## Ag2Zn3Ga2 in C2/m, (100) surface, 8.6 Å film
r2SCAN+SOC results
remark: doubtful: it includes the strain energy of another functional's geometry
surface energy: 0.94 J/m^2

## Cd2Zn2S3Te (11-20) surface in R3m, slab thickness = 8.1 Å
PBEsol results
surface energy: 0.21 J/m^2

## Sc5SbSe4 (100) surface in Immm, slab thickness = 11.0 Å
PBEsol results
surface energy: 0.46 J/m^2

## Ti2Sn (001) surface in Cmcm, slab thickness = 4.4 Å
PBEsol results
surface energy: 1.72 J/m^2

## Sc3Pt2Ga3 (10-10) surface in P-62m, slab thickness = 12.2 Å
HSE12 results
remark: doubtful: it includes the strain energy of another functional's geometry
surface energy: 1.69 J/m^2

## Sc2Zr3C4 (110) surface in C2/m, slab thickness = 12.5 Å
r²SCAN results
surface energy: 2.89 J/m^2

## InCu3Au4Sn4 in C2/m, (100) surface, 19.9 Å film
r²SCAN results
surface energy: 0.62 J/m^2

## NiSn6Bi in C2/m, (110) surface, 10.3 Å film
r2SCAN+rVV10 results
surface energy: 0.68 J/m^2

## Nb3Ru4Al (110) surface in P4/mmm, slab thickness = 4.3 Å
r²SCAN results
surface energy: 2.22 J/m^2

## W5As4 in I4/m, (110) surface, 13.6 Å film
HISS results
remark: doubtful: it includes the strain energy of another functional's geometry
surface energy: 1.23 J/m^2

## AgCu in R-3m, (11-20) surface, 4.1 Å film
rMS-RPBEl results
remark: doubtful: it includes the strain energy of another functional's geometry
surface energy: 1.12 J/m^2

## Cs2CuAuI6 (100) surface in I4/mmm, slab thickness = 12.1 Å
HSE06 results
surface energy: 0.06 J/m^2